At the RPBE level, Ta diffusion along the coincidence interface of Ir(111) with Ti-terminated TiN(111) (matched at 16:13 surface cells, rotated by 13.9°, TiN strained by 0.8% and 0.8%) (remark: the same calculation in r2SCAN missed its lab check; an idealized interface; metastable, as the host can rebuild around the defect) shows a ΔE_seg (reference: most stable solute site in bulk Ir, negative = segregation favored) of 0.17 eV.
At the RPBE level, W at the Σ5 (001) twist grain boundary in fcc Ir (1.35 solute atoms per nm²) (remark: the same calculation in r2SCAN missed its lab check) shows an energy change on moving the solute from its most stable bulk Ir site to the most stable segregation site (negative if bound) of -0.19 eV.
According to DFT-PBEsol, diffusion of Th along the Ir(111)–TaN(0001) coincidence boundary, with N-terminated WC-type TaN (matched at 16:13 surface cells, rotated by 13.9°, TaN strained by 2.7% and 2.7%) (remark: the same calculation in r2SCAN missed its lab check; an idealized interface) has a ΔE_seg (reference: most stable solute site in bulk Ir, negative = segregation favored) of -5.47 eV.